Computed values

La₂Mn₄Sn₄Y (Immm, no. 71) by PET-OMat-S (machine-learned potential) (remark: not the ground state) => transverse elastic wave velocity in the polycrystal 2.146 km s⁻¹, Debye temperature (elastic) 248.2 K
InAlN2 (Pmn21), neutral In vacancy (site 2 of 2), 32-atom cell by HSE06 => computed widest band gap in the vicinity of the Fermi level 0.686 eV, computed electronic gap between occupied and empty levels 0.686 eV, net spin magnetization integrated over the cell 3 μ_B, max. atomic spin moment ms 0.657 μ_B; vs measured: Al0.5In0.5N (alloy, wurtzite, P63mc): optical gap 2.56 eV (film, sputtered on sapphire, degenerate n-type 10^20-10^21 cm-3, Burstein-Moss shifted)
Fe₄Ni₃Rh (Pmma, no. 51), Ir_Rh defect, substitution level 1/4 by PBEsol => DOS within ~0.4 eV of EF 1.144 states/eV per atom, spin polarisation in the vicinity of the Fermi level -5.85 %, net spin magnetization integrated over the cell 48.54 μ_B, max. atomic spin moment ms 2.585 μ_B
MnN₃Sr₃ (Cmcm, no. 63), Cd_Mn defect, substitution level 1/4 by r2SCAN => unit-cell parameter a 9.023 angstrom, length of lattice vector b 10.79 angstrom, unit-cell parameter c 5.342 angstrom, mean dopant-site bond length (CN = 3) 2.231 angstrom, relative change in volume per atom 3.765 %
Ir₂Ni (Immm, no. 71), (010)-oriented surface, 12.9 Å thick layer by r2SCAN => work function φ 5.54 eV
CIn₅N₃P (Cm, no. 8) by vdW-DF-cx (remark: doubtful: the cells may differ in a second way, such as a distortion that only some of them made, so their differences needn't come from the stated change) => DOS within ~0.4 eV of EF 0.313 states/eV per atom
AlGa₂Y₆ (P6̄2m, no. 189), (101̄0)-oriented surface, 13.5 Å thick layer by BEEF-vdW (remark: doubtful: it includes the strain energy of another functional's geometry) => surface energy σ 1.01 J/m²
CMg₂Ni₄ (I4₁/amd, no. 141), (001)-oriented surface, 11.2 Å thick layer by r2SCAN => DOS within ~0.2 eV of EF 0.703 states/eV per atom
Co₈MoTaTi₂ (Pmm2, no. 25), Mg_Ti defect (next to 12 Co, 2 Ta and 2 Ti), substitution level 1/4 by r²SCAN+rVV10 (remark: doubtful) => DOS within ~0.4 eV of EF 0.974 states/eV per atom, spin polarisation in the vicinity of the Fermi level -27.03 %, net spin magnetization integrated over the cell 24.06 μ_B, max. atomic spin moment ms 1.649 μ_B
La3Cu2Al3 (P21/m), Pb substituting for Al (9-fold site), 1 in 12 by HSE06 => DOS within ~0.4 eV of EF 0.554 states/eV per atom
BrCsHgI₂ (P2₁/m, no. 11) by r²SCAN+D4 (remark: doubtful: it includes the strain energy of another functional's geometry) => formation energy per atom -1.20 eV atom⁻¹
S₃TeZn₄ (P4̄3m, no. 215) by HSE06 => computed bandgap 2.32 eV
Cs₄Li₄SSe₃ (Cm, no. 8) by HSE06 => computed bandgap 2.87 eV
Y2RhZn6 (P-3m1), (11-20) surface, 8.4 Å film by HSE06 => work function φ 4.07 eV
B₂ClF₉Ni₂ (P1, no. 1), dopant pair: middle by vdW-DF-cx (remark: not the ground state) => net spin magnetization integrated over the cell 8 μ_B, max. atomic spin moment ms 1.732 μ_B
Nb₃Ti₇ (C2/m, no. 12), (100)-oriented surface, 13.0 Å thick layer by HSE06 (remark: doubtful: it includes the strain energy of another functional's geometry) => surface energy σ 2.29 J/m²